First-principles data

* substitutional S on the Si site 0.6 Å below the Ni-terminated δ-Ni2Si(100) surface, axis convention b < a < c, S relaxes away from the substitutional site: r²SCAN+rVV10 on rescaled rev-vdW-DF2 geometries (remark: the same calculation in rev-vdW-DF2 missed its lab check on pure metals) segregation energy relative to the equivalent site 3.5 Å below the surface (negative if this site is favored) -2.34 eV
* gaseous SiMe(OSiMe3), name: methyl(trimethylsiloxo)silicon: ωB97M-V//ωB97X-D3(BJ) (remark: not checked against measurements) ionization energy (adiabatic) 7.56 eV
* loss of H⁺ from [SiF4(OH)(H2O)]⁻ to give [SiF4(OH)2]²⁻ in aqueous solution: ωB97M-V/SMD//B3LYP-D4 with 12 explicit outer waters (remark: this method missed its lab check; the method's mean absolute error on like measurements is 1.6 log units) acid ionization constant (pK_a) at 25 °C 8.8, standard Gibbs energy of reaction (ΔrG°) at 25 °C 50.5 kJ/mol
* surface reaction MoCl5_ads → MoCl4_ads + Cl_ads on Mo(110) with 6.2 × 10¹⁴ cm⁻² of preadsorbed O, periodic surface cell of 1.12 square nanometres: harmonic transition-state theory on r²SCAN+rVV10//rev-vdW-DF2 (remark: the same calculation in rev-vdW-DF2 missed its lab check on clean surfaces' barriers; the saddle has no imaginary mode on a rigid slab; the layer rearranges into a higher form than its reference, and a lower one may exist; may be too fast, as any rise to the separated fragments isn't counted) decadic logarithm of the reactive sticking coefficient at 300 °C in the absence of blocking by the layer 0.0
* amorphous LaAlO3 network, reaction La-O + H2O → La-OH + H-O of one molecule with one La-O bond, one representative site: d(La–O) = 2.5 Å, attacked La neighbors 8 O, leaving O neighbors 1 Al + 3 La, ∠La–O–X = 92°, 98°, 104° from this bond: PBE0-D3(BJ) on r²SCAN+rVV10 geometries (remark: a learned potential made the glass; the attacked bond doesn't fully break; a higher saddle may lie on the way) calculated supercell bandgap at the Γ point in the transition state 5.94 eV
* bare (-111)-oriented monoclinic ZrO2 surface, ordered monolayer of the phosphonic acid C4H11O3P (R-PO(OH)2 → RPO3H* + H*, R = butyl, H* on a surface anion), molecules packed at 4.51 per nm², 2 to a cell: r²SCAN+rVV10 on rev-vdW-DF2 geometries (remark: this kind of calculation missed its lab check; such changes were mostly too negative; a proton has passed between the heads, so the equation gives their average form) work function change upon coating (vacuum level shift, no band bending) -1.14 eV
* MoCl5(ads) on clean Ir(111), coverage 0.98 × 10¹⁴ cm⁻², molecular state: r²SCAN+rVV10 net Bader charge of the adsorbate -0.53 e, Φ(with adsorbate) − Φ(without adsorbate) 0.30 eV, magnitude of the net Hirshfeld spin moment on the adsorbate 1.10 μ_B
* one N atom replacing one O atom in a-InGaZnO4 cooled at a rate of 270 K ps⁻¹: HISS (remark: a learned potential made the glass; not checked against measurements, and a related check on crystals missed) std. dev. of the charge-state transition level ε(+1/-1) over sites 0.34 eV, site-to-site standard deviation of the charge transition level ε(+1/-1) relative to the VBM 0.33 eV
* bare beta-Si3N4(0001), etch step CH3Cl(g) → CH3 (on 1 N) + Cl (on 1 Si) (CH3Cl breaking its C-Cl bond), in-plane supercell area: 1.50 nm2: r²SCAN+rVV10 (remark: the surface is metastable, as it has a lower form) Bader atomic charge of the reacting silicon atom in the transition-state structure 3.14 e, Bader atomic charge of the reacting nitrogen atom in the transition-state structure -2.30 e, Bader atomic charge of the reacting carbon atom in the transition-state structure 0.06 e, Bader atomic charge of the reacting chlorine atom in the transition-state structure -0.58 e
* interstitial O near the interface of amorphous HfO2 on amorphous In3GaZn2O8, 5.8 Å into the amorphous In3GaZn2O8 from interface 2, bonded to 1 O at charge +2, bonded to 1 Ga + 2 In + 1 Zn at charge -2: HSE06 (remark: one site in one model; the defect moves or rebonds away from this site) spin-only total magnetic moment of the supercell, charge state +1 1 μ_B, minimum bond length at the O atom (O–Ga bond), charge state +1 1.941 Å, q_IAO(O), charge state +1 -0.91 e, largest local magnetic moment by Hirshfeld analysis, on O, charge state +1 0.47 μ_B
* *CHCH(O)CHC → *CCHCH(C)O + *H over Ru(0001): RPBE//rev-vdW-DF2 (remark: not checked against measurements) reaction energy E_rxn, non-interacting separate adsorbates -0.21 eV
* amorphous oxide of In and Ga in the atomic ratio 1:1, Ga atom (bonded to 5 O; 3.47 Å from the defect) at an O vacancy (charge +2; the missing O was bonded to 3 In and 1 Ga; nearest metals Ga at 2.0 Å, In at 2.3 Å, In at 2.5 Å, In at 2.7 Å and In at 3.3 Å): HSE06 on r²SCAN geometries (remark: such values missed their lab check; a learned potential made the glass) ⁷¹Ga quadrupolar coupling constant C_Q 17.7 MHz
* amorphous oxide of In and Zn in the atomic ratio 1:2, In atom (bonded to 5 O; 3.73 Å from the defect) at an O vacancy (charge +2; the missing O was bonded to 1 In and 3 Zn; nearest metals Zn at 2.0 Å, Zn at 2.2 Å, In at 2.4 Å, Zn at 2.7 Å and Zn at 3.3 Å): r2SCAN (remark: such values missed their lab check, which had only other elements; a learned potential made the glass; includes a lasting rearrangement of the glass) C_Q(¹¹⁵In) -218 MHz, ηQ 0.45
* atomic Al adsorbed on Al/Ni-terminated NiAl(110) precovered with 10.7 O per nm², 0.94 nm² cell: RPBE//rev-vdW-DF2 (remark: the same calculation in rev-vdW-DF2 missed its lab check on clean surfaces) E_form relative to bulk Al -0.93 eV, adsorption energy difference from the bare surface (positive if weaker) -1.26 eV
* 1L α-In2Se3, at -2% biaxial strain, uniform polarization reversal at fixed lattice, starting with the fourfold metal below and sixfold above, s is the path length over all atoms: r²SCAN+rVV10 (remark: not checked against measurements) electrostatic potential offset of the upper vacuum from the lower vacuum at path coordinate s = 0.4 Å -1.36 V, electrostatic potential offset of the upper vacuum from the lower vacuum at path coordinate s = 0.76 Å -1.29 V, electrostatic potential offset of the upper vacuum from the lower vacuum at path coordinate s = 1.15 Å -1.12 V, electrostatic potential offset of the upper vacuum from the lower vacuum at path coordinate s = 1.59 Å -0.84 V, electrostatic potential offset of the upper vacuum from the lower vacuum at path coordinate s = 1.98 Å -0.51 V, electrostatic potential offset of the upper vacuum from the lower vacuum at path coordinate s = 2.5 Å 0.03 V
* clean W(110) surface, surface W atom (bonded to 10 W, and to N of the adsorbate; 0.1 Å above the adsorbate-free surface's top heavy atom; one of 2 alike) beside intact adsorbed 1,2,4-triazole, coverage 0.88 × 10¹⁴ cm⁻²: RPBE ΔSCF on r²SCAN+rVV10 geometries (remark: its lab check passed, but had no case like this) W 4f7/2 BE (vs. EF, one-point calibration to experiment) 31.32 eV, W 4f7/2 core-level shift with respect to the substrate line -0.07 eV
* O vacancy near the interface of orthorhombic Hf0.5Zr0.5O2(100) on amorphous Al2O3, 0.7 Å into the amorphous Al2O3 from interface 1, total charge +1, reaction: H in the O vacancy → the vacancy + H on a nearby anion: HSE06 + transition-state theory with a kT/h prefactor (remark: one path at one site in one model; not checked against measurements) log10 of the zero-point-energy-corrected forward reaction frequency in Hz (s⁻¹) at 125 °C -31.0, log10 of the zero-point-energy-corrected forward reaction frequency in Hz (s⁻¹) at 400 °C -12.8, log10 of the backward rate constant in s⁻¹, including ZPE correction, at 125 °C 9.8, log10 of the backward rate constant in s⁻¹, including ZPE correction, at 400 °C 11.3
* gas-phase reaction Zn(dmap)2 + H2O → Zn(OH)(dmap) + Hdmap, dmap: 1-dimethylamino-2-propoxo: ωB97M(2)//PBE0-D3(BJ) (remark: not checked against measurements) ΔH_298K for the reaction 51.5 kJ/mol
* TaCl5 adsorbed on α-cristobalite SiO2(101) with 4.9 Si-CH3 per nm², coverage 0.61 per nm², intact: ωB97M-V//r²SCAN+rVV10 (remark: not checked against measurements) adsorption energy E_ads (negative = exothermic) -0.41 eV
* wurtzite AlN with Gd on 4.17% of the cation sites, stress-free, one quasi-random Al46Gd2N48 cell: PBEsol (remark: not checked against measurements) cell length a 3.143 Å, cell parameter c 5.018 Å
* gaseous SeF⁺, cation of: selenium monofluoride: ωB97M-V//ωB97X-D3(BJ) ground-state multiplicity 3
* gaseous [LiF]2, name: lithium fluoride dimer: ωB97M-V without VV10//ωB97X-D3(BJ) permanent electric dipole moment 0.01 D
* the aqueous cleavage of the Si-O bond of Si(OH)3-OSiH3 (a cluster model of SiO2) by NH2O⁻, 3 further explicit waters, etchant at 1 mol/L, associative path: r²SCAN-D4/SMD//B3LYP-D4 (remark: this method missed its lab check) Gibbs energy change ΔG for forming the prereaction complex from the separated reactants at 25 °C -34.9 kJ/mol, Gibbs free energy of the first transition state (Si-O bond formation) relative to the separated reactants at 25 °C 5.4 kJ/mol, free energy ΔG of the reaction intermediate referenced to infinitely separated reactants (adduct, 25 °C) -1.3 kJ/mol, G(TS2) − G(separated reactants) for the Si–O bond-breaking step at 25 °C 25.4 kJ/mol, product-complex free energy at 25 °C, referenced to the free reactants -20.9 kJ/mol
* an O vacancy in amorphous Ga-Zn oxide (Ga:Zn = 5:1), Fermi level at the conduction band minimum, against ½O2: HISS (remark: a learned potential made the glass; not checked against measurements) standard deviation of the site-dependent formation energy for the charge state q = +2 0.60 eV, standard deviation of the site-dependent formation energy for the charge state q = 0 0.40 eV